Simulation summary

[AM05] NbMoGe2Si2 [Pm, monoclinic] (remark: doubtful: it includes the strain energy of another functional's geometry): formation energy from the elements = -0.40 eV/atom
[DFT (PBEsol)] GeSc2SeTe3 [Imm2, orthorhombic]: formation energy from the elements = -0.90 eV/atom
[SevenNet-l3i5 (machine-learned potential)] CoNiGeSi [P2_1, monoclinic]: formation energy from the elements = -0.38 eV/atom
[DFT (r2SCAN)] Zr3C2 [R-3c]: formation energy from the elements = -0.77 eV/atom
[DFT-LDA] Ga3BP4 [P-43m, cubic] (remark: doubtful: it includes the strain energy of another functional's geometry): formation energy from the elements = -0.28 eV/atom
[DFT-LDA] Hf2NiPtGe2 [P-4m2] (remark: doubtful: it includes the strain energy of another functional's geometry): formation energy from the elements = -0.90 eV/atom
[DFT (r2SCAN)] vacancy-ordered double perovskite Rb2PtCl6: formation energy from the elements = -1.48 eV/atom [experiment: formation enthalpy -1245.6 kJ/mol (298 K)]
[r2SCAN+D3(BJ)] ordered In0.5Ga0.5Se0.5Te0.5 [Cm, monoclinic], 2D slab, 1 layer (remark: doubtful: it includes the strain energy of another functional's geometry): formation energy from the elements = -0.36 eV/atom
[RPBE] Sc3Al2GaN6 [C2/m, monoclinic] (remark: doubtful: it includes the strain energy of another functional's geometry): formation energy from the elements = -1.27 eV/atom
[DFT (r2SCAN)] ZrNbN2 [P-6m2, hexagonal] (remark: doubtful: it includes the strain energy of another functional's geometry): formation energy from the elements = -1.57 eV/atom
[PBE+D3(BJ)] Ti3MoSe4Te3S [Pm]: formation energy from the elements = -0.77 eV/atom
[PET-OMAD-S (machine-learned potential)] GaAlP2 [R3m]: formation energy from the elements = -0.48 eV/atom